Calculated properties

H–Si(100)(2×1) with one Si–H bond per dimer atom, band of the rock of CH3 bonded to Al (the highest in wavenumber of 3 such; one mode per cell) at the reacting site after the step Si-H* + AlMe3 → Si-AlMe2* + CH4, in-plane cell area of 1.2 nm² by rev-vdW-DF2 (remark: not checked against measurements; the product may have lower forms) => absolute IR intensity A per cell (E-field perpendicular to the surface) 76 km/mol
amorphous In-Ga-Zn oxide (In:Ga:Zn = 1:3:2), O atom (bonded to 2 In and 1 Ga; 3.79 Å from the defect) at interstitial H (charge -1; as a hydroxyl; nearest metals Ga at 2.4 Å, Ga at 2.4 Å, In at 2.6 Å, In at 2.6 Å and Ga at 3.0 Å) by r2SCAN (remark: such values missed their lab check; a learned potential made the glass; it may ionize in a larger cell; metals trap two of the electrons, and in HSE06 such forms are almost never as stable as charge +1) => ¹⁷O NMR quadrupolar coupling parameter C_Q 4.41 MHz, quadrupole asymmetry parameter η 0.88
the gas-phase reaction MoMe6 → MoMe5 + Me by a collision-limit estimate on ωB97M-V//PBE0-D3(BJ) (remark: not checked against measurements) => maximum possible log10 k∞ at 200 °C, k∞ in s⁻¹ 9.3, maximum possible log10 k∞ at 300 °C, k∞ in s⁻¹ 11.2, maximum possible log10 k∞ at 400 °C, k∞ in s⁻¹ 12.4
gaseous In(triaz), triaz: 1,3-diisopropyltriazenido by ωB97M-V//PBE0-D3(BJ) => ground-state spin multiplicity, M = 2S + 1 1
a-In–Ga–Zn–O with cation ratio In:Ga:Zn = 2:1:1, O atom (bonded to 1 In, 1 Ga and 1 Zn at 1.81 to 2.13 Å), quenched structure 6, no defects by r²SCAN with semicore states (remark: such values missed their lab check; a learned potential made the glass) => ¹⁷O NMR quadrupolar coupling parameter C_Q 4.01 MHz
the aqueous equilibrium [Zn(H2O)6]²⁺ + HO2⁻ ⇌ [Zn(HO2)(H2O)5]⁺ + H2O, ligand, in any protonation state: peroxide by r²SCAN-D4/SMD//B3LYP-D4 with no outer waters (remark: the same calculation in ωB97M-V/SMD missed its lab check; the method's mean absolute error on like measurements is 8.8 log units) => log10 of the stability constant at 25 °C 10.8
Cl⁻ formation via the gas-phase ion-pair process RhCl + e → Cl⁻ + Rh⁺ + e by CCSD(T)//ωB97X-D3(BJ) (remark: not checked against measurements; an atom's spin-orbit lowering may be too small) => thermochemical threshold Eth(0 K) 7.38 eV
cyclo[C(CO)CHCHCHCH]* → cyclo[CCHCHCHCH]* + CO* on the Rh(211) surface by rev-vdW-DF2 => stretched C–C distance of the dissociating bond in the transition state 1.75 Å, imaginary frequency of the transition state (magnitude, rigid slab) 351 cm^-1, transition-state net Bader charge of the adsorbate -0.38 e, ZPE difference between transition state and initial state -0.06 eV
HF-facilitated water attack on cluster-modeled SiGe (GeH2(SiH3)-SiH3) with Ge-Si bond rupture in an aqueous medium, 3 extra explicit H2O, [etchant] = 1 M, direct route, no adduct by LC-ωPBE-D3(BJ)/SMD//B3LYP-D4 (remark: this method missed its lab check; ωB97M-V's barriers for Ge and SiGe are far above those from measured etch rates) => Δ‡G at 25 °C (greatest increase from the reactants or any preceding local minimum) 190.6 kJ mol⁻¹, log₁₀(k_TST/s⁻¹) per bond (25 °C, [etchant] = 1 M) -20.6
wurtzite-structure AlN containing 8.33 at.% zinc and 8.33 at.% zirconium relative to total cations, (0001) monodomain film, in-plane biaxial strain +1%, a single quasi-random Al40Zn4Zr4N48 configuration by LDA (remark: the same calculation in r2SCAN+rVV10 missed its lab check) => piezoelectric strain coefficient d33,f of a clamped thin film, normal to the film plane 7.76 pm/V
surface reaction MoO(OH)Br2(ads) + H(ads) → MoOBr2(ads) + H2O(ads) on Mo/N-terminated β-Mo2N(001) by optB88-vdW//rev-vdW-DF2 (remark: the same calculation in rev-vdW-DF2 missed its lab check; the saddle is only one stage's, and another may be higher; DFT didn't follow the whole path) => activation barrier with respect to the separately adsorbed reactants 1.98 eV
formation of Ta(NH2)F2* and HF* from Ta(NH2)F3* and H* on the nitrogen-terminated (10-11) facet of ε-TaN by rev-vdW-DF2 (remark: this method missed its lab check; freeing the products takes more than this barrier; a reactant or product has no intact minimum) => activation barrier with respect to the separately adsorbed reactants 2.69 eV
gaseous GaHMe2, name: hydridodimethylgallium by CCSD(T)//ωB97X-D3(BJ) (remark: not checked against measurements) => adiabatic ionisation energy 9.00 eV
gas-phase reaction Co(triaz)3 → Co(triaz)2 + triaz, triaz: 1,3-diisopropyltriazenido by a collision-limit estimate on r²SCAN-D4//PBE0-D3(BJ) (remark: not checked against measurements; the functionals disagree widely; a ground state's spin is unsure) => maximum possible log10 k∞ at 200 °C, k∞ in s⁻¹ -0.3, maximum possible log10 k∞ at 300 °C, k∞ in s⁻¹ 4.2, maximum possible log10 k∞ at 400 °C, k∞ in s⁻¹ 7.3
3C-CSi [F-43m], oxygen-on-carbon substitution neighboring a silicon vacancy defect, 3C polytype, charge -1, spin 1/2, about Cs symmetry, nucleus: Si with 4 C at 1.88 to 1.89 Å, 4.63 Å from the atom with the most spin, mean of 2 alike by HSE06 (remark: the isotropic part lacks core polarization) => isotropic HFCC of ²⁹Si -5.35 MHz, ²⁹Si anisotropic hyperfine parameter b (with A∥ = a + 2b) -1.10 MHz
dangling bond on a germanium atom with two Ge and one O nearest neighbors, in the vicinity of the GeO2/Ge(001) interface, 0.9 Å into the Ge from interface 1, total charge 0, reaction: Ge-H + H2O → Ge-OH + H2 by r2SCAN (remark: one path at one site in one model; an end point may not be fully relaxed; the path dips below its start; not checked against measurements) => reactant-state energy measured from the neutral passivated site and a gas-phase H2O molecule at infinite separation 0.26 eV
gaseous W(CO)4(PH3), name: tetracarbonyl(phosphine)tungsten by ωB97M-V without VV10//ωB97X-D3(BJ) (remark: not checked against measurements) => rotationally averaged electronic polarisability in the static limit 21.5 Å3
uncovered Pt(111) substrate, one impact of a neutral 4 eV Xe atom, incidence angle 45° from the surface normal, impact parameters 0.97 and 1.34 Å to two top-layer Pt atoms, slab at 0 K, depth measured from the topmost host atom, positive inward by r²SCAN molecular dynamics (remark: one trajectory, not a mean) => projectile depth at 1.3 fs -4.28 Å, projectile depth at 27.2 fs -3.83 Å, projectile depth at 53.6 fs -3.36 Å, projectile depth at 80.1 fs -2.90 Å, projectile depth at 107.2 fs -2.45 Å, projectile depth at 136.8 fs -2.09 Å
gas-phase reaction HN(CH3)2 + Si(CH3)(OSiH3)3 → CH4 + Si(OSiH3)3(N(CH3)2), second reactant: a molecular model of a methyl; surface modeled: a low-k organosilicate by ωB97M-V//ωB97X-D3(BJ) => Eckart tunneling coefficient of the highest-lying transition state at 100 °C 2.2, Eckart tunneling coefficient of the highest-lying transition state at 200 °C 1.6, Eckart tunneling coefficient of the highest-lying transition state at 300 °C 1.3, Eckart tunneling coefficient of the highest-lying transition state at 400 °C 1.2
SiI2 adsorbed on Si-terminated PtSi(011) (axes b < a < c) by optB88-vdW//rev-vdW-DF2 (remark: the same calculation in rev-vdW-DF2 missed its lab check on binding energies) => adsorption free energy in the harmonic approximation at 200 °C and 10 Pa -0.95 eV, adsorption free energy in the harmonic approximation at 300 °C and 10 Pa -0.68 eV, adsorption free energy in the harmonic approximation at 400 °C and 10 Pa -0.41 eV
decomposition of chemisorbed or physisorbed CH3CH(CH3)NCHCHN to surface-bound CH3CH(CH3)NCHCH and N on Ni/Si-terminated NiSi(111) by harmonic transition-state theory on r²SCAN+rVV10//rev-vdW-DF2 (remark: the same calculation in rev-vdW-DF2 missed its lab check on barriers) => log10 of the rate constant of the forward reaction in s⁻¹ at 200 °C 1.7, log10 of the rate constant of the forward reaction in s⁻¹ at 300 °C 3.7, log10 of the rate constant of the forward reaction in s⁻¹ at 400 °C 5.0, log10 of the reverse rate constant in s⁻¹ at 300 °C, per site at unit coverages -3.9
C interstitial near SiO2 on polar-face 4H-SiC, 6.8 Å into the 4H-SiC from interface 1, the Si face, (0001), of 4H-SiC against SiO2, bonded to 1 C + 2 Si at charge +2, bonded to 1 C + 3 Si at charge -2, Fermi level at the VBM of 4H-SiC, against graphite by HISS (remark: one site in one model; not checked against measurements) => formation energy, charge state +1 4.74 eV, formation energy, charge state 0 6.62 eV, formation energy, charge state -1 9.39 eV, formation energy, charge state -2 12.64 eV
perovskite SrTiO3 with 2 Sr replaced by Ba in a supercell of 8 formula units, one quasirandom supercell, relaxed to zero stress, Cm, pseudocubic axes chosen so that a ≤ b ≤ c by LDA (remark: not checked against measurements; its symmetry isn't settled; omits the quantum motion that keeps real SrTiO3 non-polar; includes local shifts around the defects) => average polar displacement of Ti along a 0.027 Å, average Ti polar off-centering along b 0.039 Å, c component of the average Ti polar displacement 0.039 Å
Cu [Fm-3m], A step (close-packed, with a square microfacet) on the (111) surface, no reconstruction, monolayer-high, from the (335) vicinal surface with 8.0 Å wide terraces by LDA on rescaled PBEsol geometries (remark: such dipoles came out smaller than the few measured ones) => step dipole per period along the edge (positive values lower the work function) 0.121 D